Compound  Space group  Case  Functional  Remark  Result
Rb3CrTe4  I-43m  -1.5% biaxial strain in the (001) plane  WC  -  density of states within about 0.2 eV of the Fermi level 0.563 states/eV per atom; spin polarisation near the Fermi level 98.36 %; largest spin moment on one atom 1.886 μB
Ta3ZnN  Cmcm, no. 63  pressurized to 2 GPa  HSE06  -  density of states within about 0.2 eV of the Fermi level 0.276 states/eV per atom
Ba2Mg4PbSn3  P-4m2, no. 115  same cell size and shape as Ba2Mg4GaSn3  MGGAC  -  density of states within about 0.2 eV of the Fermi level 0.115 states/eV per atom
Al5SiS4  I4/m, no. 87  -  PBEsol  -  density of states within about 0.2 eV of the Fermi level 0.265 states/eV per atom
Hf3S4SeTe  P3m1, no. 156  -  r2SCAN+D3(BJ)  -  density of states within about 0.2 eV of the Fermi level 0.182 states/eV per atom
Nb4Al  Fmmm, no. 69  uniaxially strained by -1.5% along [001]  LDA  -  density of states within about 0.2 eV of the Fermi level 0.994 states/eV per atom
Fe3Al2Si  P-3m1  +2% biaxial strain in the (0001) plane  r2SCAN  doubtful  density of states within about 0.2 eV of the Fermi level 0.795 states/eV per atom; spin polarisation near the Fermi level -67.56 %; largest spin moment on one atom 0.975 μB; energy relative to the unstrained cell 10.83 meV/atom; mean in-plane stress, positive in tension 7.407 GPa
Gd2MoO2  I4/mmm  +2% uniaxial strain along [001]  PBEsol  -  density of states within about 0.2 eV of the Fermi level 0.789 states/eV per atom; spin polarisation near the Fermi level -76.49 %; largest spin moment on one atom 6.801 μB; energy relative to the unstrained cell 1.436 meV/atom; uniaxial stress, positive in tension 1.070 GPa